Task: estimate the r2SCAN meta-GGA result for Au2NOTi6 [Fm-3m].
Answer: average Bader charge of Ti 1.39 e, average Bader charge of Au -2.38 e, average Bader charge of O -1.55 e and average Bader charge of N -2.02 e

Q: What does r2SCAN meta-GGA give for NiPd2Sn4 [C2/m]?
A: The average Bader charge of Ni is -0.40 e, the average Bader charge of Pd is -0.69 e and the average Bader charge of Sn is 0.45 e.

Task: estimate the r2SCAN meta-GGA result for CoHf6Te2 [P-62m].
Answer: average Bader charge of Hf 0.92 e, average Bader charge of Co -2.07 e and average Bader charge of Te -1.71 e

Task: estimate the r2SCAN meta-GGA result for La2Pd9Sn4 [P-3m1].
Answer: average Bader charge of La 1.60 e, average Bader charge of Pd -0.56 e and average Bader charge of Sn 0.46 e

Q: What does r²SCAN+rVV10 give for Cs2CaBr4 [I4/mmm]?
A: The average Bader charge of Cs is 0.86 e, the average Bader charge of Ca is 1.54 e and the average Bader charge of Br is -0.82 e.

Q: What does r²SCAN+rVV10 give for C2H5O5P [P2_12_12_1]?
A: The average Bader charge of C is 0.50 e, the average Bader charge of H is 0.46 e, the average Bader charge of P is 3.67 e and the average Bader charge of O is -1.39 e.

Q: What does r2SCAN meta-GGA give for Ag3Al6Ga2 [R-3m]?
A: The average Bader charge of Ag is -0.72 e, the average Bader charge of Ga is -0.60 e and the average Bader charge of Al is 0.56 e.

Q: What does r2SCAN meta-GGA give for AgNi5Zn6 [Cmmm]?
A: The average Bader charge of Ni is -0.23 e, the average Bader charge of Ag is -0.31 e and the average Bader charge of Zn is 0.24 e.

Q: What does r2SCAN meta-GGA give for InMnY4 [C2/m]?
A: The average Bader charge of Y is 1.10 e, the average Bader charge of Mn is -1.97 e and the average Bader charge of In is -2.44 e.

Q: What does r2SCAN meta-GGA give for PdRhSn2Sr [P4/nmm]?
A: The average Bader charge of Sr is 1.42 e, the average Bader charge of Rh is -1.09 e, the average Bader charge of Pd is -0.78 e and the average Bader charge of Sn is 0.22 e.

Task: estimate the r²SCAN+rVV10 result for La3PdN [P2/m].
Answer: average Bader charge of La 1.17 e, average Bader charge of Pd -1.70 e and average Bader charge of N -1.80 e

Task: estimate the r2SCAN meta-GGA result for N4NpY2 [Pbam].
Answer: average Bader charge of Y 2.02 e, average Bader charge of Np 2.34 e and average Bader charge of N -1.59 e

Q: What does r2SCAN meta-GGA give for GeTi3 [Pmmn]?
A: The average Bader charge of Ti is 0.62 e and the average Bader charge of Ge is -1.85 e.

Q: What does r2SCAN meta-GGA give for Cu7O12Y [Im-3]?
A: The average Bader charge of Y is 2.28 e, the average Bader charge of Cu is 1.40 e and the average Bader charge of O is -1.01 e.

Q: What does r2SCAN meta-GGA give for Sr3Pt4Al4 [I-43m]?
A: The average Bader charge of Sr is 1.40 e, the average Bader charge of Pt is -2.81 e and the average Bader charge of Al is 1.76 e.

Q: What does r2SCAN meta-GGA give for AuPtY [Cmcm]?
A: The average Bader charge of Y is 1.84 e, the average Bader charge of Pt is -1.16 e and the average Bader charge of Au is -0.68 e.

Q: What does r2SCAN meta-GGA give for F7Rb3Rh [Cm]?
A: The average Bader charge of Rb is 0.92 e, the average Bader charge of Rh is 2.02 e and the average Bader charge of F is -0.68 e.

Task: estimate the r2SCAN meta-GGA result for Ni6PtV [P-6m2].
Answer: average Bader charge of V 1.14 e, average Bader charge of Ni -0.09 e and average Bader charge of Pt -0.63 e

Task: estimate the r²SCAN+rVV10 result for InSb2Zn2 [I4/mmm].
Answer: average Bader charge of Zn 0.22 e, average Bader charge of In 0.47 e and average Bader charge of Sb -0.45 e

Task: estimate the r2SCAN meta-GGA result for CoMg2Pt9 [P4/mmm].
Answer: average Bader charge of Mg 1.66 e, average Bader charge of Co 0.79 e and average Bader charge of Pt -0.46 e

Q: What does r²SCAN+U give for CsI6PuSn [P312]?
A: The average Bader charge of Cs is 0.86 e, the average Bader charge of Pu is 1.80 e, the average Bader charge of Sn is 1.02 e and the average Bader charge of I is -0.61 e.

Q: What does r2SCAN meta-GGA give for CGa2Sc6 [Fm-3m]?
A: The average Bader charge of Sc is 1.32 e, the average Bader charge of Ga is -2.39 e and the average Bader charge of C is -2.42 e.

Q: What does r²SCAN+rVV10 give for AgGa2Te4 [P-42m]?
A: The average Bader charge of Ag is 0.11 e, the average Bader charge of Ga is 0.68 e and the average Bader charge of Te is -0.37 e.

Q: What does r2SCAN meta-GGA give for Hf2NiCu3In2 [P3m1]?
A: The average Bader charge of Hf is 1.57 e, the average Bader charge of Ni is -0.92 e, the average Bader charge of Cu is -0.72 e and the average Bader charge of In is -0.03 e.

Q: What does r2SCAN meta-GGA give for Ag5Bi2O6 [P-31m]?
A: The average Bader charge of Ag is 0.53 e, the average Bader charge of Bi is 2.06 e and the average Bader charge of O is -1.13 e.

Task: estimate the r²SCAN+rVV10 result for SSb2Te2 [Pnma].
Answer: average Bader charge of Sb 0.80 e, average Bader charge of Te -0.38 e and average Bader charge of S -0.85 e

Q: What does r2SCAN meta-GGA give for In5LaNi [P4/mmm]?
A: The average Bader charge of La is 1.23 e, the average Bader charge of Ni is -0.52 e and the average Bader charge of In is -0.14 e.

Task: estimate the r2SCAN meta-GGA result for TaNb5Sn2 [P-4m2].
Answer: average Bader charge of Ta 0.22 e, average Bader charge of Nb 0.34 e and average Bader charge of Sn -0.96 e

Q: What does r²SCAN+rVV10 give for As2PdSr3 [Pnma]?
A: The average Bader charge of Sr is 1.36 e, the average Bader charge of Pd is -0.78 e and the average Bader charge of As is -1.65 e.

Task: estimate the r²SCAN+rVV10 result for As3Ca4 [Pbam].
Answer: average Bader charge of Ca 1.39 e and average Bader charge of As -1.86 e

Q: What does r2SCAN meta-GGA give for Sm3CuSiS7 [P63]?
A: The average Bader charge of Sm is 1.97 e, the average Bader charge of Cu is 0.39 e, the average Bader charge of Si is 2.72 e and the average Bader charge of S is -1.29 e.

Q: What does r²SCAN+rVV10 give for C18H14N2O [C2/c]?
A: The average Bader charge of C is 0.15 e, the average Bader charge of H is 0.07 e, the average Bader charge of O is -1.14 e and the average Bader charge of N is -1.27 e.